Calculated properties

HSE06 on r2SCAN geometries run on a-InGaZnO₄ cooled at a rate of 3 × 10¹² K/s, In atom (bonded to 6 O; to 5 O without the defect; 3.09 Å from the defect) at an O vacancy (charge 0; the missing O was bonded to 3 In and 1 Zn; nearest metals Zn at 1.7 Å, In at 1.8 Å, In at 2.6 Å, In at 3.1 Å and In at 3.3 Å) (remark: such values missed their lab check, which had only other elements; a learned potential made the glass) finished: C_Q(¹¹⁵In) = 285 MHz